{"compound": "CaPd3S4", "space_group": "Pm-3n", "system": "substitutional phosphorus on the sulfur site, 1-in-16 replacement", "method": "PBEsol", "remark": "doubtful: the moment doesn't fit the electron count, so bands are partly filled on this k-mesh", "calculated E_LUMO − E_HOMO [eV]": 0.000}